At the r2SCAN level, Sc8AsP3Se4 (R-3m) shows an interband ε2 (0.5 eV) of 4.1, an interband ε2 (0.75 eV) of 1.7, an interband ε2 (1 eV) of 3.1, an interband ε2 (1.25 eV) of 6.6, an interband ε2 (1.5 eV) of 3.9 and an interband ε2 (2 eV) of 5.3.
At the r2SCAN level, HfTi2Nb (P4/mmm) shows an interband ε2 (0.5 eV) of 59, an interband ε2 (0.75 eV) of 56, an interband ε2 (1 eV) of 51, an interband ε2 (1.25 eV) of 40, an interband ε2 (1.5 eV) of 25 and an interband ε2 (2 eV) of 15.
According to r2SCAN, Au6GaGe2 (C2/m) has an interband ε2 (3 eV) of 8.2 and an interband ε2 (5 eV) of 5.0.
At the r2SCAN level, SrLaPdAu (Amm2) shows an interband ε2 (0.5 eV) of 46, an interband ε2 (0.75 eV) of 39, an interband ε2 (1 eV) of 27, an interband ε2 (1.25 eV) of 15, an interband ε2 (1.5 eV) of 10 and an interband ε2 (2 eV) of 12.
According to r2SCAN, Ba2CaAl2Ge2 (Immm) has an interband ε2 (0.5 eV) of 6.5, an interband ε2 (0.75 eV) of 9.9, an interband ε2 (1 eV) of 10, an interband ε2 (1.25 eV) of 13, an interband ε2 (1.5 eV) of 13 and an interband ε2 (2 eV) of 17.
At the r2SCAN level, Zr6CuZn5 (Immm) shows an interband ε2 (3 eV) of 17 and an interband ε2 (5 eV) of 6.8.
At the r2SCAN level, Sr2Ga2Si (C2/m) shows an interband ε2 (0.5 eV) of 29, an interband ε2 (0.75 eV) of 19, an interband ε2 (1 eV) of 13, an interband ε2 (1.25 eV) of 14, an interband ε2 (1.5 eV) of 15 and an interband ε2 (2 eV) of 16.
According to r2SCAN, AgAu5 (Amm2) has an interband ε2 (0.5 eV) of 51, an interband ε2 (0.75 eV) of 11, an interband ε2 (1 eV) of 4.6, an interband ε2 (1.25 eV) of 2.7, an interband ε2 (1.5 eV) of 2.2 and an interband ε2 (2 eV) of 2.4.
At the r2SCAN level, ScPd2Ge (Cmcm) shows an interband ε2 (3 eV) of 14 and an interband ε2 (5 eV) of 8.3.
At the r2SCAN level, Ca5YMg6 (Immm) shows an interband ε2 (0.5 eV) of 44, an interband ε2 (0.75 eV) of 20, an interband ε2 (1 eV) of 16, an interband ε2 (1.25 eV) of 12, an interband ε2 (1.5 eV) of 9.4 and an interband ε2 (2 eV) of 9.7.
At the r2SCAN level, Ba2MgNbO6 (Fm-3m) shows an interband ε2 (0.5 eV) of 6.5, an interband ε2 (0.75 eV) of 3.2, an interband ε2 (1 eV) of 1.1, an interband ε2 (1.25 eV) of 0.57, an interband ε2 (1.5 eV) of 0.39 and an interband ε2 (2 eV) of 0.07.
At the r2SCAN level, CaAu4Ga2 (I4/mmm) shows an interband ε2 (0.5 eV) of 64, an interband ε2 (0.75 eV) of 93, an interband ε2 (1 eV) of 66, an interband ε2 (1.25 eV) of 41, an interband ε2 (1.5 eV) of 32 and an interband ε2 (2 eV) of 17.
At the r2SCAN level, LaZr2Pt2 (I4/mmm) shows an interband ε2 (3 eV) of 9.1 and an interband ε2 (5 eV) of 12.
At the r2SCAN level, SrAgZn2Al (Imm2) shows an interband ε2 (3 eV) of 6.9 and an interband ε2 (5 eV) of 3.6.
According to r2SCAN, Ca2Au2Pb (P4/mbm) has an interband ε2 (0.5 eV) of 60, an interband ε2 (0.75 eV) of 33, an interband ε2 (1 eV) of 19, an interband ε2 (1.25 eV) of 14, an interband ε2 (1.5 eV) of 14 and an interband ε2 (2 eV) of 17.
According to r2SCAN, ZrRhSi (Pnma) has an interband ε2 (3 eV) of 16 and an interband ε2 (5 eV) of 9.7.
At the r2SCAN level, PdGa6Al (C2/m) shows an interband ε2 (0.5 eV) of 113, an interband ε2 (0.75 eV) of 63, an interband ε2 (1 eV) of 52, an interband ε2 (1.25 eV) of 42, an interband ε2 (1.5 eV) of 41 and an interband ε2 (2 eV) of 36.
At the r2SCAN level, LaMgPd4Al2 (R-3m) shows an interband ε2 (0.5 eV) of 125, an interband ε2 (0.75 eV) of 63, an interband ε2 (1 eV) of 43, an interband ε2 (1.25 eV) of 29, an interband ε2 (1.5 eV) of 18 and an interband ε2 (2 eV) of 8.6.
At the r2SCAN level, WAl6Ge (Pm-3) shows an interband ε2 (0.5 eV) of 12, an interband ε2 (0.75 eV) of 16, an interband ε2 (1 eV) of 17, an interband ε2 (1.25 eV) of 33, an interband ε2 (1.5 eV) of 45 and an interband ε2 (2 eV) of 29.
At the r2SCAN level, Ca3ZnAl4 (Pmmn) shows an interband ε2 (0.5 eV) of 15, an interband ε2 (0.75 eV) of 21, an interband ε2 (1 eV) of 34, an interband ε2 (1.25 eV) of 30, an interband ε2 (1.5 eV) of 29 and an interband ε2 (2 eV) of 23.
At the r2SCAN level, ScPdAgIn (F-43m) shows an interband ε2 (0.5 eV) of 71, an interband ε2 (0.75 eV) of 21, an interband ε2 (1 eV) of 16, an interband ε2 (1.25 eV) of 35, an interband ε2 (1.5 eV) of 20 and an interband ε2 (2 eV) of 7.5.
At the r2SCAN level, Ti4IrPd (P4/mmm) shows an interband ε2 (3 eV) of 14 and an interband ε2 (5 eV) of 11.
According to r2SCAN, Ca2MgGe2 (P4/mbm) has an interband ε2 (3 eV) of 15 and an interband ε2 (5 eV) of 5.1.
At the r2SCAN level, Cr3Fe3GeAs2 (P-62m) shows an interband ε2 (0.5 eV) of 35, an interband ε2 (0.75 eV) of 27, an interband ε2 (1 eV) of 20, an interband ε2 (1.25 eV) of 15, an interband ε2 (1.5 eV) of 16 and an interband ε2 (2 eV) of 16.
At the r2SCAN level, Zr6MoSb2 (P-62m) shows an interband ε2 (0.5 eV) of 91, an interband ε2 (0.75 eV) of 58, an interband ε2 (1 eV) of 49, an interband ε2 (1.25 eV) of 36, an interband ε2 (1.5 eV) of 26 and an interband ε2 (2 eV) of 21.
At the r2SCAN level, NbFeRuSn (F-43m) shows an interband ε2 (3 eV) of 25 and an interband ε2 (5 eV) of 11.
At the r2SCAN level, SrAg6P2 (P4/mmm) shows an interband ε2 (0.5 eV) of 63, an interband ε2 (0.75 eV) of 37, an interband ε2 (1 eV) of 32, an interband ε2 (1.25 eV) of 23, an interband ε2 (1.5 eV) of 12 and an interband ε2 (2 eV) of 11.
At the r2SCAN level, NbNiZn (Pmma) shows an interband ε2 (3 eV) of 20 and an interband ε2 (5 eV) of 11.
According to r2SCAN, Rh5Pt4Ga4 (I4/m) has an interband ε2 (3 eV) of 13 and an interband ε2 (5 eV) of 7.0.
At the r2SCAN level, La2ZnAl3 (P63/mmc) shows an interband ε2 (0.5 eV) of 118, an interband ε2 (0.75 eV) of 53, an interband ε2 (1 eV) of 31, an interband ε2 (1.25 eV) of 39, an interband ε2 (1.5 eV) of 28 and an interband ε2 (2 eV) of 28.
At the r2SCAN level, Mg8InGa2 (C2/m) shows an interband ε2 (3 eV) of 8.9 and an interband ε2 (5 eV) of 1.4.
According to r2SCAN, CePdSn (Pnma) has an interband ε2 (3 eV) of 9.8 and an interband ε2 (5 eV) of 9.2.